Calculated properties

r²SCAN+rVV10 predicts that a single Co adatom on two layers of pseudomorphic Cu on Ru(0001) (remark: the added element's arrangement is assumed) has a distance to the nearest Cu atom (at its lowest site) of 2.30 Å, a height above the clean surface's outermost atom (at its lowest site) of 1.12 Å, a Bader charge (at its lowest site) of 0.16 e, a magnitude of its Hirshfeld spin moment (at its lowest site) of 2.10 μB and an energy in the hcp hollow less that in the fcc hollow of -0.055 eV.